DFT results

According to r2SCAN+rVV10, NbTa<sub>2</sub>Te<sub>6</sub> (C2/m, #12) has a work of adhesion to MgO(001) by r2SCAN+rVV10 of 0.34 J/m² and an energy of the interface with MgO(001) by r2SCAN+rVV10 of 1.15 J/m².
At the r2SCAN+rVV10 level, Sc3SbTe2 (Immm) shows a work of adhesion to MgO(001) by r2SCAN+rVV10 of 0.59 J/m², an energy of the interface with MgO(001) by r2SCAN+rVV10 of 1.24 J/m² and a wetting ratio with MgO(001) by r2SCAN+rVV10 of 0.52.
According to r2SCAN+rVV10, La2Au2Ge3 (Cmcm) has a work of adhesion to MgO(001) by r2SCAN+rVV10 of 0.76 J/m², an energy of the interface with MgO(001) by r2SCAN+rVV10 of 1.61 J/m² and a wetting ratio with MgO(001) by r2SCAN+rVV10 of 0.34.
At the r2SCAN+rVV10 level, NiLuBC (P4/nmm, #129) shows a work of adhesion to MgO(001) by r2SCAN+rVV10 of 0.57 J/m².
At the r2SCAN+rVV10 level, HfSc<sub>5</sub>N<sub>6</sub> (C2/m, #12) (partner: MgO(001), face: (1 1 1)) shows a work of adhesion to MgO(001) by r2SCAN+rVV10 of 0.79 J/m² and a wetting ratio with MgO(001) by r2SCAN+rVV10 of 0.16.
At the r2SCAN+rVV10 level, V<sub>5</sub>Se<sub>8</sub> (C2/m, #12) shows a work of adhesion to MgO(001) by r2SCAN+rVV10 of 0.53 J/m², an energy of the interface with MgO(001) by r2SCAN+rVV10 of 1.29 J/m² and a wetting ratio with MgO(001) by r2SCAN+rVV10 of 0.48.
At the r2SCAN+rVV10 level, Cd<sub>2</sub>Ge<sub>2</sub>As<sub>3</sub>N (C2, #5) shows a work of adhesion to MgO(001) by r2SCAN+rVV10 of 0.38 J/m² and a wetting ratio with MgO(001) by r2SCAN+rVV10 of 0.22.
At the r2SCAN+rVV10 level, Y3HgTe2 (P-3m1) (partner: MgO(001), face: (0 0 1)) shows a work of adhesion to MgO(001) by r2SCAN+rVV10 of 0.72 J/m² and a wetting ratio with MgO(001) by r2SCAN+rVV10 of 0.32.